First-principles data

Q: What does PBEsol give for Ni₅Pd₃Mn₂ in P4/mmm, #123?
A: The near-Fermi-level density of states (DOS, window half-width ≈ 0.2 eV) is 1.363 states/eV per atom, the spin polarisation in the vicinity of the Fermi level is -12.11 % and the largest local spin magnetic moment μ_spin is 3.231 μB.

Q: What does HSE06 give for Ni₂PbBr₆ in P-31m, #162?
A: The magnetic moment is 0.44 μB per atom.

Q: What does r2SCAN give for SnZnRb₂Te₄ in I-42m, #121?
A: The mean atomic volume is 36.0 Å³ per atom.

Q: What does r2SCAN give for Ni₃PdCo in Imm2, #44?
A: The near-Fermi-level density of states (DOS, window half-width ≈ 0.2 eV) is 1.042 states/eV per atom, the spin polarisation in the vicinity of the Fermi level is -73.45 % and the largest local spin magnetic moment μ_spin is 2.023 μB.